| crystal | case | method | remark | result |
|---|---|---|---|---|
| deprotonation of [SbCl2(OH)(H2O)] to [SbCl2(OH)2]⁻ and H⁺ in aqueous solution | - | ωB97M-V/C-PCM//B3LYP-D4 with no outer waters and a literature proton hydration energy | the same calculation in ωB97M-V/SMD missed its lab check | pKa (25 °C) -2.2 |
| the aqueous equilibrium [Ti(OH)3(H2O)3] ⇌ [Ti(OH)4(H2O)]⁻ + H2O + H⁺ | - | r²SCAN-D4/SMD//B3LYP-D4 with no outer waters and a literature proton hydration energy | the same calculation in ωB97M-V/SMD missed its lab check; the method's mean absolute error on like measurements is 4.0 log units | pKa (25 °C) 10.2 |
| aqueous protolytic equilibrium [Al(C5H7O2)(H2O)4]²⁺ ⇄ [Al(C5H7O2)(OH)(H2O)3]⁺ + H⁺ | ligand, in any protonation state: acetylacetonate | r²SCAN-D4/SMD//B3LYP-D4 with 12 explicit outer waters | the same calculation in ωB97M-V/SMD missed its lab check; the method's mean absolute error on like measurements is 2.6 log units | pKa (25 °C) 6.4 |
| aqueous ionization of [YF2(H2O)6]⁺ to [YF2(OH)(H2O)4] and H⁺ accompanied by H2O loss | - | PBE0-D3(BJ)/SMD//B3LYP-D4 with no outer waters and a literature proton hydration energy | the same calculation in ωB97M-V/SMD missed its lab check; the method's mean absolute error on like measurements is 4.1 log units | pKa (25 °C) 11.6 |
| the aqueous equilibrium [Pt(OH)4(H2O)2] ⇌ [Pt(OH)5(H2O)]⁻ + H⁺ | - | ωB97M-V/C-PCM//B3LYP-D4 with no outer waters and a literature proton hydration energy | the same calculation in ωB97M-V/SMD missed its lab check | pKa (25 °C) 4.5 |
| deprotonation of [SnF3(OH)(H2O)2] to [SnF3(OH)2(H2O)]⁻ and H⁺ in aqueous solution | - | DLPNO-CCSD(T)/CBS//B3LYP-D4 plus ωB97M-V/SMD solvation with no outer waters and a literature proton hydration energy | the same calculation in ωB97M-V/SMD missed its lab check; the method's mean absolute error on like measurements is 4.4 log units | pKa (25 °C) 1.1 |
| aqueous equilibrium [Hf(H2O)8]⁴⁺ ⇌ [Hf(OH)(H2O)7]³⁺ + H⁺ | - | ωB97M-V/SMD//B3LYP-D4 with 12 explicit outer waters plus a DLPNO-CCSD(T) correction found without them | the same calculation in ωB97M-V/SMD missed its lab check; the method's mean absolute error on like measurements is 1.9 log units | pKa (25 °C) 0.1 |
| aqueous protolytic equilibrium [Zn(C2H8N2)(H2O)4]²⁺ ⇄ [Zn(C2H8N2)(OH)(H2O)3]⁺ + H⁺ | ligand, in any protonation state: ethylenediamine | PBE0-D3(BJ)/SMD//B3LYP-D4 with 12 explicit outer waters | the same calculation in ωB97M-V/SMD missed its lab check; the method's mean absolute error on like measurements is 2.2 log units | pKa (25 °C) 8.2 |
| aqueous ionization of [FeCl2(H2O)4]⁺ to [FeCl2(OH)(H2O)2] and H⁺ accompanied by H2O loss | - | r²SCAN-D4/SMD//B3LYP-D4 with 12 explicit outer waters | the same calculation in ωB97M-V/SMD missed its lab check; the method's mean absolute error on like measurements is 2.6 log units | pKa (25 °C) 0.7 |
| reaction [Mo(OH)3(H2O)3]⁺(aq) ⇌ [Mo(OH)4(H2O)2](aq) + H⁺(aq) | - | PBE0-D3(BJ)/SMD//B3LYP-D4 with 12 explicit outer waters | the same calculation in ωB97M-V/SMD missed its lab check; the method's mean absolute error on like measurements is 2.2 log units | pKa (25 °C) 5.2 |
| aqueous protolytic equilibrium [Al(NO3)(H2O)5]²⁺ ⇄ [Al(NO3)(OH)(H2O)4]⁺ + H⁺ | ligand, in any protonation state: nitrate | ωB97M-V/C-PCM//B3LYP-D4 with no outer waters and a literature proton hydration energy | the same calculation in ωB97M-V/SMD missed its lab check | pKa (25 °C) -7.0 |
| [Ru(NH3)2(H2O)4]³⁺(aq) ⇌ [Ru(NH3)2(OH)(H2O)3]²⁺(aq) + H⁺(aq) | - | ωB97M-V/SMD//B3LYP-D4 with no outer waters and a literature proton hydration energy | this method missed its lab check; the method's mean absolute error on like measurements is 4.1 log units | pKa (25 °C) -5.6; ΔG°_rxn(25 °C) -31.8 kJ/mol |